First-principles data

When CsVO3 (Pbcm) is calculated with DFT (r2SCAN), the E<sub>form</sub> is -2.56 eV atom⁻¹. We ran r2SCAN+rVV10 on the (110) surface of Cs2MgGeTe4 (C2) and found that its γ<sub>surf</sub> is 0.18 J/m^2. When MgTe (Fm-3m) is calculated with r2SCAN+rVV10, the E<sub>form</sub> is -0.99 eV atom⁻¹. Measurements on MgTe (wurtzite (B4), P63mc) find a formation enthalpy of -208 kJ/mol (298 K). When the (10-10) surface plane of hafnium bismuth sulfide Hf<sub>2</sub>BiS (P6<sub>3</sub>/mmc, No. 194) is calculated with DFT (r2SCAN), the E<sub>vac</sub> − E<sub>F</sub> is 3.82 eV. When SnHg<sub>2</sub>SiP<sub>4</sub> (I-4, No. 82) is calculated with DFT (r2SCAN), the K<sub>0</sub> is 74 GPa. We ran DFT (r2SCAN) on the (10-10) surface plane of Pb<sub>6</sub>SiO<sub>8</sub> (P31c, No. 159) and found that its γ<sub>surf</sub> is 0.24 J/m^2. When ZnCd<sub>2</sub>Mg<sub>4</sub>Li<sub>14</sub>Si<sub>7</sub>Te<sub>28</sub> (I-4, No. 82) (gap: HSE06, wavelength: 248, period: 100, width: 30, height: 180) is calculated with Meep, on r2SCAN with the gap of HSE06, the wire-grid polarisation extinction ratio for 248 nm light is 59.6 dB and the optical transmission through the wire-grid polarizer (WGP) at 248 nm is 34 %. When Li2TaNbRh2In2 (P-4m2) is calculated with HSEsol, the net magnetic moment μ is 0.00 Bohr magnetons per atom. When AlCuSiO<sub>4</sub> (R3, No. 146) is calculated with r2SCAN+U, the calculated band gap is 2.34 eV. We ran DFT (r2SCAN) on rhombohedral stannous telluride and found that its net magnetic moment μ is 0.00 Bohr magnetons per atom. We ran DFT (r2SCAN) on SrGe<sub>2</sub>O<sub>5</sub> (Cmce, No. 64) and found that its net magnetic moment μ is 0.00 Bohr magnetons per atom. When Fe<sub>3</sub>Co<sub>3</sub>Ga<sub>2</sub> intermetallic (Pmmm, No. 47) is calculated with DFT (r2SCAN), the mean atomic volume is 11.7 Å^3/atom. We ran DFT (r2SCAN) on the sodium gallium vanadium oxide Na<sub>3</sub>GaV<sub>2</sub>O<sub>4</sub> (C2/m, No. 12) and found that its net magnetic moment μ is 0.00 Bohr magnetons per atom. We ran DFT (r2SCAN) on the strontium magnesium nitride SrMg<sub>2</sub>N<sub>2</sub> (P-3m1, No. 164) and found that its K<sub>0</sub> is 102 GPa. We ran r2SCAN+rVV10 on Rb3Cd7TlIn3Sb13 (R3m) and found that its calculated band gap is 0.71 eV. When the (110) surface plane of cesium titanium molybdenum oxide Cs<sub>2</sub>TiMo<sub>3</sub>O<sub>12</sub> (P1, No. 1) is calculated with DFT (r2SCAN), the γ<sub>surf</sub> is 0.13 J/m^2. We ran DFT (r2SCAN) on Ti<sub>3</sub>CN<sub>2</sub> (P-3m1, No. 164) and found that its net magnetic moment μ is 0.00 Bohr magnetons per atom. We ran DFT (r2SCAN) on Eu2BN2Br (R-3m) (remark: the magnetic order is undecided) and found that its highest magnetic moment on any atom is 6.70 μB, its magnetization is 1.31 T and its min(E<sub>non</sub>-FM) − E<sub>FM</sub> is 0.0 meV per magnetic atom. When Tl<sub>2</sub>In intermetallic (P2<sub>1</sub>/m, No. 11) is calculated with optB86b-vdW, the calculated band gap is 0.00 eV. We ran DFT (r2SCAN) on Ti3O4F (Immm) and found that its E<sub>form</sub> is -3.23 eV atom⁻¹. We ran r2SCAN+rVV10 on anhydrous calcium sulfate (Pnma, No. 62) and found that its net magnetic moment μ is 0.00 Bohr magnetons per atom. We ran DFT (r2SCAN) on tin(II) tungstate (P2<sub>1</sub>/c, No. 14) and found that its modulus of rigidity (G) is 116 GPa and its modulus of elasticity in tension is 300 GPa. We ran r2SCAN+D4 on Zr<sub>2</sub>CI<sub>2</sub> (P3m1, No. 156) and found that its mean atomic volume is 23.2 Å^3/atom. We ran DFT (r2SCAN) on La2O2(O2) (C2/m) and found that its optical dielectric constant calculated with r2SCAN is 4.09.